Task: estimate the ωB97M-V/SMD//B3LYP-D4 result for the first transition state in the aqueous cleavage of the Si-O bond of Si(OH)2-O in the ring Si(OH)2O(SiH2O)4 (a cluster model of SiO2) by F⁻ (3 further explicit waters, etchant at 1 mol/L, associative path; at this point: Si-F forms).
Answer: Si-O Wiberg bond order (bond to the leaving group) 0.66, intrinsic atomic orbital charge on the central Si 1.90 e, intrinsic atomic orbital charge on the leaving O -1.01 e and Si-F Wiberg bond order (forming bond) 0.23

Q: What does ωB97M-V/SMD//B3LYP-D4 give for the first transition state in the aqueous cleavage of the Si-O bond of Si(OH)3-OPO(OH)2 (a cluster model of phosphosilicate glass) by HF with H3O⁺ (3 further explicit waters, etchant at 1 mol/L, its parts already together, associative path; at this point: Si-F forms and 2 H transfers)?
A: The Si-O Wiberg bond order (bond to the leaving group) is 0.63, the intrinsic atomic orbital charge on the central Si is 1.94 e, the intrinsic atomic orbital charge on the leaving O is -0.97 e and the Si-F Wiberg bond order (forming bond) is 0.20.

Q: What does ωB97M-V/SMD//B3LYP-D4 give for Si(OSiH3)2(OCH3)-OSiH3(aq) (before reaction begins at the bond denoted by the dash)?
A: The Si-O Wiberg bond order (bond to the leaving group) is 0.72, the intrinsic atomic orbital charge on the central Si is 1.95 e, the intrinsic atomic orbital charge on the leaving O is -1.02 e, the HOMO energy is -10.822 eV and the LUMO energy (may be a diffuse state) is 0.774 eV.

Task: estimate the ωB97M-V/SMD//B3LYP-D4 result for the second intermediate in the aqueous cleavage of the Si-O bond of SiH2(OSiH3)-OSiH3 (a cluster model of hydrogen silsesquioxane) by H3PO4 (3 further explicit waters, etchant at 1 mol/L, associative path; at this point: adduct).
Answer: Si-O Wiberg bond order (bond to the leaving group) 0.15, intrinsic atomic orbital charge on the central Si 1.36 e and intrinsic atomic orbital charge on the leaving O -0.88 e

Q: What does ωB97M-V/SMD//B3LYP-D4 give for the fourth transition state in the aqueous cleavage of the Si-O bond of SiF3-OSi(OH)2F (a cluster model of SiO2) by OH⁻ (3 further explicit waters, etchant at 1 mol/L, associative path; at this point: Si-O breaks and 3 H transfers)?
A: The Si-O Wiberg bond order (bond to the leaving group) is 0.43, the intrinsic atomic orbital charge on the central Si is 1.92 e and the intrinsic atomic orbital charge on the leaving O is -1.00 e.

Q: What does ωB97M-V/SMD//B3LYP-D4 give for intermediate 2 of the Si(OSiH3)2(OH)-OSiH3 + H2F3⁻ reaction in water (Si–O scission, cluster model of SiO2) (3 further explicit waters, etchant at 1 mol/L, associative path; at this point: adduct)?
A: The Si-O Wiberg bond order (bond to the leaving group) is 0.38, the intrinsic atomic orbital charge on the central Si is 1.91 e, the intrinsic atomic orbital charge on the leaving O is -0.86 e and the Si-F Wiberg bond order (new bond) is 0.50.

Q: What does ωB97M-V/SMD//B3LYP-D4 give for the intermediate in the aqueous cleavage of the Si-O bond of Si(OH)F2-OSiH3 (a cluster model of SiO2) by F⁻ (no further explicit waters, etchant at 1 mol/L, associative path; at this point: adduct)?
A: The Si-O Wiberg bond order (bond to the leaving group) is 0.67, the intrinsic atomic orbital charge on the central Si is 2.00 e and the intrinsic atomic orbital charge on the leaving O is -1.03 e.

Task: estimate the ωB97M-V/SMD//B3LYP-D4 result for the first transition state in the aqueous cleavage of the Si-O bond of SiF2-O in the ring SiF2O(SiH2O)3 (a cluster model of SiO2) by F⁻ (3 further explicit waters, etchant at 1 mol/L, associative path; at this point: Si-F forms).
Answer: Si-O Wiberg bond order (bond to the leaving group) 0.75, intrinsic atomic orbital charge on the central Si 2.03 e, intrinsic atomic orbital charge on the leaving O -1.01 e and Si-F Wiberg bond order (forming bond) 0.13